[RPBE] F at the Rh/TiN coincidence phase boundary with (111) planes facing each other and N-terminated TiN, 1 solute per 1.00 nm², 16:13 surface unit cell match, twist angle 13.9°, TiN strain -0.4% and -0.4% (remark: the same calculation in r2SCAN missed its lab check; an idealized interface, with no sites tried inside the TiN; a lower, rearranged form isn't counted): Rice-Wang ΔW_sep per solute, solute retained on the cleaved Rh surface (< 0 embrittling) = -1.96 eV
[r2SCAN] hydrogen at the coincidence-lattice interface between Mo(110) and the N-terminated (0001̄) face of wurtzite-structure AlN, 1 solute per 0.84 nm², 6:5 surface unit cell match, twist angle 19.5°, AlN strain 1.4% and -0.6% (remark: this method missed its lab check; an idealized interface, with no sites tried inside the AlN; includes a transfer of charge that parted faces wouldn't have): change in Griffith work of interfacial separation per solute atom (Rice-Wang, negative if embrittling), solute on the AlN fracture surface = -2.51 eV, segregation-induced change in W_sep per unit area (solute staying on the AlN fracture surface) = -0.48 J m⁻²
[RPBE] interstitial C at the coincidence interface of B20 CoSi(001) with Ta-terminated WC-type TaN(0001), 1 solute per 1.54 nm², 8:21 surface unit cell match, twist angle 0°, TaN strain -0.5% and -1.5% (remark: the same calculation in r2SCAN missed its lab check; an idealized interface, with no sites tried inside the TaN; the interface was relaxed in a higher electronic state; a lower, rearranged form isn't counted; the host has moments that may be an artifact; the conductor would break within itself first): change in Griffith work of interfacial separation per solute atom (Rice-Wang, negative if embrittling), solute on the TaN fracture surface = -0.93 eV
[RPBE] C at the Cu/TaN coincidence phase boundary, (111) plane of Cu against the N-terminated (0001) plane of WC-type TaN, 1 solute per 0.66 nm², 4:3 surface unit cell match, twist angle 30°, TaN strain -0.6% and -0.6% (remark: the same calculation in r2SCAN missed its lab check; an idealized interface, with no sites tried inside the TaN; the fracture surfaces are metastable): change in Griffith work of interfacial separation per solute atom (Rice-Wang, negative if embrittling), solute on the TaN fracture surface = -0.65 eV
[r2SCAN] B-doped Σ9 (114)[11̄0] symmetric tilt grain boundary in bcc Mo, 1 solute atom per 0.84 nm² (remark: only its sign was checked against measurements): Rice-Wang change in cleavage work per impurity atom (negative when embrittling), impurity at its minimum-energy site on either cleaved surface = 0.45 eV, work of separation with solute minus that without, per area (solute at the most stable site of either fracture surface) = 0.09 J m⁻²
[PBEsol] interstitial C segregated to the RuAl(110)/3C-SiC(111) interface with Si termination of the SiC, 1 solute per 1.64 nm², 13:20 surface unit cell match, twist angle 16.1°, SiC strain 0.8% and -1.3% (remark: the same calculation in r2SCAN missed its lab check; an idealized interface, with no sites tried inside the SiC; includes a transfer of charge that parted faces wouldn't have): change in Griffith work of interfacial separation per solute atom (Rice-Wang, negative if embrittling), solute on the SiC fracture surface = -0.85 eV
[PBEsol] S substituting for Si at the coincidence interface of tetragonal MoSi2(110) with Ru(0001), A = 1.24 nm² per solute, coincidence lattice of 7:19 surface meshes, azimuthal rotation 4.2°, Ru strained by 1.6% and 1.3% (remark: the same calculation in r2SCAN missed its lab check; an idealized interface, with no sites tried inside the Ru; the conductor would break within itself first): Rice-Wang ΔW_sep per solute, solute retained on the cleaved Ru surface (< 0 embrittling) = -1.47 eV
[RPBE] P substituting for Si at the coincidence interface of C54 TiSi2(001) with Si-terminated 3C-SiC(111), 0.59 nm² per solute atom, 3:7 coincidence of surface unit cells, 10.7° in-plane rotation, strain in SiC of 1.6% and 1%, a-axis shortest and c-axis longest (remark: the same calculation in r2SCAN missed its lab check; an idealized interface, with no sites tried inside the SiC): change in Griffith work of interfacial separation per solute atom (Rice-Wang, negative if embrittling), solute on the TiSi₂ fracture surface = -0.49 eV
[PBEsol] F solute at the Σ3 (112)[11̄0] STGB in fcc Al, 1 solute atom per 0.78 nm² (remark: only its sign in r2SCAN was checked against measurements): Rice-Wang embrittlement energy per solute atom, signed negative for embrittlers and positive for cohesion enhancers, solute not redistributed after cleavage = -0.65 eV
[RPBE] S substituting for Si at the coincidence interface of C54 TiSi2(001) with bcc Ta(110), one impurity atom per 1.18 nm², supercell of 6:15 surface unit cells, 10.7° in-plane rotation, 1.6% and 0.2% strain applied to tantalum, indexed with a < b < c (remark: the same calculation in r2SCAN missed its lab check; an idealized interface, with no sites tried inside the Ta; the conductor would break within itself first): change in Griffith work of interfacial separation per solute atom (Rice-Wang, negative if embrittling), solute on the TiSi₂ fracture surface = -0.95 eV
[RPBE] interstitial C at the Σ5 (310)[001] symmetric tilt grain boundary in θ-CuAl2, one solute atom per 0.91 nm² (remark: not checked against measurements): Rice-Wang change in cleavage work per impurity atom (negative when embrittling), impurity at its minimum-energy site on either cleaved surface = -0.24 eV
[RPBE] Sb on the Si sublattice at the Σ5 (310)[001] symmetric tilt GB of CoSi₂ with the fluorite structure, 1 solute atom per 0.89 nm² (remark: not checked against measurements; the host has moments that may be an artifact; the fracture surfaces are metastable): Rice-Wang embrittlement energy per solute atom, signed negative for embrittlers and positive for cohesion enhancers, solute not redistributed after cleavage = -0.04 eV
[r2SCAN] RhAl(110)/SiO₂(0001) coincidence interface (α-quartz, O-terminated), S on Rh site, 1 solute per 1.25 nm², 10:6 surface unit cell match, twist angle 0°, SiO₂ strain 0.9% and -1.1% (remark: this method missed its lab check; an idealized interface, with no sites tried inside the SiO2; the partner has distorted; the fracture surfaces are metastable; the conductor would break within itself first; the bare oxygen-rich face may have a lower form): change in Griffith work of interfacial separation per solute atom (Rice-Wang, negative if embrittling), solute on the RhAl fracture surface = -0.72 eV, segregation-induced change in W_sep per unit area (solute staying on the RhAl fracture surface) = -0.09 J m⁻²
[PBEsol] interfacial O at coincident Mo(110)/TiN(001), 1 solute per 0.84 nm², 12:10 surface unit cell match, twist angle 26.2°, TiN strain -1.9% and -4.1% (remark: the same calculation in r2SCAN missed its lab check; an idealized interface, with no sites tried inside the TiN; the fracture surfaces are metastable): Rice-Wang ΔW_sep per solute, solute retained on the cleaved Mo surface (< 0 embrittling) = -1.72 eV
[r2SCAN] As substituting for Si at the coincidence interface of tetragonal WSi2(110) with Si-terminated 3C-SiC(111), 1 solute per 0.71 nm², 4:9 surface unit cell match, twist angle 0.2°, SiC strain -1.7% and -2.5% (remark: this method missed its lab check; an idealized interface, with no sites tried inside the SiC): change in Griffith work of interfacial separation per solute atom (Rice-Wang, negative if embrittling), solute on the WSi₂ fracture surface = 0.10 eV, segregation-induced change in W_sep per unit area (solute staying on the WSi₂ fracture surface) = 0.02 J m⁻²
[PBEsol] interfacial Mn at coincident Ru(0001)/TaN(0001) (WC type, Ta-terminated), 1 solute per 1.01 nm², 16:13 surface unit cell match, twist angle 13.9°, TaN strain 2.2% and 2.2% (remark: the same calculation in r2SCAN missed its lab check; an idealized interface, with no sites tried inside the TaN; the conductor would break within itself first): Rice-Wang ΔW_sep per solute, solute retained on the cleaved Ru surface (< 0 embrittling) = -0.14 eV
[PBEsol] (213̄1) twin boundary in hcp Ru with Cu solute, 1 solute atom per 0.93 nm² (remark: only its sign in r2SCAN was checked against measurements): Rice-Wang embrittlement energy per solute atom, signed negative for embrittlers and positive for cohesion enhancers, solute not redistributed after cleavage = -0.81 eV
[r2SCAN] interstitial carbon at the (011) twin boundary in C54 TiSi₂, area per solute 1.13 nm², axis convention a < b < c (remark: not checked against measurements; the fracture surfaces are metastable): Rice-Wang embrittlement energy per solute atom, signed negative for embrittlers and positive for cohesion enhancers, solute not redistributed after cleavage = -1.36 eV, segregation-induced change in ideal work of fracture per unit area, solute staying at its as-cleaved site = -0.19 J m⁻², interstitial-solute surface segregation energy, bulk TiSi₂ reference, as-cleaved solute position (negative for favorable segregation) = -1.50 eV
[PBEsol] IrAl (CsCl prototype), Σ5 (310)[001] symmetric tilt GB, Ti on Ir site, 1 solute atom per 0.85 nm² (remark: not checked against measurements): Rice-Wang change in cleavage work per impurity atom (negative when embrittling), impurity at its minimum-energy site on either cleaved surface = -0.79 eV
[RPBE] Cl substituting for Co at the B20 CoSi(001)/N-terminated TiN(111) coincidence interface, 1 solute per 1.15 nm², 6:15 surface unit cell match, twist angle 0°, TiN strain 1.5% and -2.4% (remark: the same calculation in r2SCAN missed its lab check; an idealized interface, with no sites tried inside the TiN; the host has moments that may be an artifact; the interface was relaxed in a higher electronic state): change in Griffith work of interfacial separation per solute atom (Rice-Wang, negative if embrittling), solute on the CoSi fracture surface = -3.27 eV
[RPBE] S substituting for Sc at the Σ5 (310)[001] symmetric tilt grain boundary in L1_2-Al₃Sc, 1 solute atom per 1.06 nm² (remark: not checked against measurements): Rice-Wang change in cleavage work per impurity atom (negative when embrittling), impurity at its minimum-energy site on either cleaved surface = -2.01 eV
[RPBE] interstitial C at the metastable form of the coincidence interface of Al3Sc(111) with N-terminated wurtzite AlN(000-1), 1 solute per 1.16 nm², 4:13 surface unit cell match, twist angle 13.9°, AlN strain 3.2% and 3.2% (remark: the same calculation in r2SCAN missed its lab check; an idealized interface, with no sites tried inside the AlN; the clean interface may be only metastable; the conductor would break within itself first; the fracture surfaces are metastable): change in Griffith work of interfacial separation per solute atom (Rice-Wang, negative if embrittling), solute on the Al₃Sc fracture surface = 0.05 eV
[r2SCAN] Sc at the Ir Σ11 (113) symmetric tilt GB with [11̄0] tilt axis (fcc), 1 solute atom per 0.86 nm² (remark: only its sign was checked against measurements): Rice-Wang embrittlement energy per solute atom, signed negative for embrittlers and positive for cohesion enhancers, solute not redistributed after cleavage = -0.52 eV, segregation-induced change in ideal work of fracture per unit area, solute staying at its as-cleaved site = -0.10 J m⁻²
[PBEsol] P substituting for Ru at the Σ3 (112)[11̄0] symmetric tilt grain boundary in RuAl with the CsCl structure, 1 solute atom per 0.87 nm² (remark: not checked against measurements): Rice-Wang change in cleavage work per impurity atom (negative when embrittling), impurity at its minimum-energy site on either cleaved surface = -3.29 eV